DFT results

Formula; Space group; Functional; Strongest infrared line [cm-1]; Strongest infrared line's intensity [km/mol]; Total infrared intensity [km/mol]; Highest polar longitudinal frequency [cm-1]
BaCa2F6; C2/m; r2SCAN meta-GGA; 329; 524; 2237; 476
orthorhombic Cr3BO6; Pnma; r2SCAN+U and HSE06; 1013; 1250; 8126; 1110